Crystal & Space group & Case & Theory & Remark & Result \\
\hline
KCO$_2$H & Cmcm, #63 & (1 0 0) surface plane, 5.8 Å thick & HISS & - & theoretical bandgap 7.52 eV \\
Co$_2$Rb$_2$RhS$_4$ & Fmmm, #69 & - & HSE03 & - & theoretical largest gap near E$_F$ 1.366 eV; theoretical HOMO-LUMO gap 1.366 eV; largest on-site spin moment 1.223 μB \\
Sc3In2Al & P4/mmm & Ge substituting for In, 1 in 8 & LAK & - & density of electronic states g(E) within roughly 0.4 eV on either side of the Fermi level 0.730 states/eV per atom \\
Ni$_2$Sn$_3$ & - & (0001) slab, around 11 angstroms thick, outermost nickel swapped out for palladium & HSE & - & theoretical bandgap 0.00 eV \\
Al$_3$Fe$_4$Si & P4/mmm, #123 & point defect In$_\text{Al}$ (14-fold site), 1 in every 12 substituted & r²SCAN & - & density of electronic states g(E) within roughly 0.4 eV on either side of the Fermi level 0.778 states/eV per atom; spin polarization near E$_F$ -37.84 %; total magnetic moment per cell 7.434 μB; largest on-site spin moment 1.200 μB \\
GdBi & Fm-3m & (001) surface, 15.7 Å film & HSE & doubtful: it includes the strain energy of another functional's geometry & specific surface energy 0.49 J m-2 \\
CdRhYZn$_3$ & R3m, #160 & - & GGA-PBEsol & - & density 8.454 g/cm^3; avg. NN distance r$_{NN}$ 2.684 Å; cell length a 5.093 Å; length of lattice vector c 13.13 Å; average distance d$_{avg}$ from Zn to the 6 nearest atoms 2.576 Å; average distance d$_{avg}$ from Cd to the 6 nearest atoms 2.636 Å \\
Hf$_2$NiZr & Pnma, #62 & (0 0 1) surface plane, 8.6 Å thick & PET-OMat-S (machine-learned potential) & - & specific surface energy 1.79 J m-2 \\
Sn$_7$Y$_3$ & Cmmm, #65 & - & r2SCAN+rVV10 & - & atomic volume 25.7 Å3/atom \\
CF$_2$Sc$_2$ & R$\bar{3}$m, #166 & - & SevenNet-l3i5+D3(BJ) (machine-learned potential) & - & lowest ω$_{opt}$(Γ) (< 0 if imaginary) 154.0 cm^-1 \\
Mg$_3$PdPt & Cmcm, #63 & (1 1 0) surface plane, 8.8 Å thick & GGA-PBEsol & - & specific surface energy 1.25 J m-2 \\
O$_4$SrW & C2/c, #15 & point defect Cd$_\text{W}$, 1 in every 4 substituted & HSE & doubtful & theoretical largest gap near E$_F$ 2.826 eV \\
In$_2$O$_7$Ti$_2$ & C2/m, #12 & - & GGA-PBEsol & - & static ε$_r$ 13.7 \\
S$_4$SnTi & I$\bar{4}$, #82 & point defect Al$_\text{Ti}$, 1 in every 5 substituted & GGA-PBEsol & - & substitutional energy 1.69 eV \\
YZr2N3 & I4/mmm & (001) surface, 7.0 Å film & GGA-PBEsol & - & specific surface energy 1.76 J m-2 \\
BiCoCuSn & P3m1, #156 & point defect V$_\text{Cu}^{×}$, 36 atoms per supercell & HSE & - & density of electronic states g(E) within roughly 0.4 eV on either side of the Fermi level 0.453 states/eV per atom \\